| formula | space group | method | result |
|---|---|---|---|
| Cs2BO2(OH) | Pnma | r2SCAN shifted to the HSE06 gap | refractive index at 589 nm (along a) 1.64; refractive index at 589 nm (along b) 1.61; refractive index at 589 nm (along c) 1.65 |
| TaNb5Ru6 | Cmmm, no. 65 | DFT (r2SCAN) | states at Fermi level with spin-orbit coupling 0.88 per eV per atom; cohesive energy with spin-orbit coupling 6.59 eV/atom |
| MnTaO4 | P2/c, no. 13 | hybrid DFT (HSE06) | sizes of the largest moments within atomic spheres (Mn) 3.32 μB |
| SrNi6In6 | Immm, no. 71 | DFT (r2SCAN) | interband ε2 (3 eV) 13; interband ε2 (5 eV) 7.9 |
| Sr2IrZn3Ga4 | P-4m2, no. 115 | DFT (r2SCAN) | calculated band gap 0.0 eV |
| CuPt-ordered GaAlAs2 | - | DFT (r2SCAN) | bulk modulus 74 GPa |
| W2RhIr | Pmm2, no. 25 | DFT (r2SCAN) | unscreened plasma energy of free electrons 6.57 eV; least unscreened plasma energy over polarisations 6.20 eV; sunlight absorbed by an opaque piece 40 %; daylight through a 10 nm film 19 %; width of hyperbolic range 0.00 eV; mean interband ε2 from 800 to 2500 nm 25 |
| K2CaCdSb2 | P-4m2, no. 115 | r2SCAN+rVV10 | quadrupole coupling size (Ca) 0.112 MHz; highest NQR line (Ca) 0.024 MHz; field gradient Vzz (Cd) 2.93 ×10²¹ V/m²; field gradient's asymmetry (Cd) 0.00; field gradient Vzz (Sb) -26.2 ×10²¹ V/m²; field gradient's asymmetry (Sb) 0.69 |
| Y3Al5 | Cmcm, no. 63 | DFT (r2SCAN) | unscreened plasma energy of free electrons 3.31 eV; least unscreened plasma energy over polarisations 2.71 eV; lowest plasmon 13.97 eV; plasmonic quality −ε1/ε2 at 633 nm 0.10; sunlight absorbed by an opaque piece 42 %; daylight through a 10 nm film 30 % |
| Ba3Ag2In3 | C2/m | DFT (r2SCAN) | field gradient Vzz (Ag) 14.6 ×10²¹ V/m²; field gradient's asymmetry (Ag) 0.31 |
| LaCoIr | C2/m, no. 12 | DFT (r2SCAN) | formation energy -0.4 eV per atom |
| Au3Bi2Sb | Cmcm | r2SCAN+rVV10 | colour CIELAB (L*) 82; colour CIELAB (a*) 3; colour CIELAB (b*) 5; colour CIELAB (C*) 6 |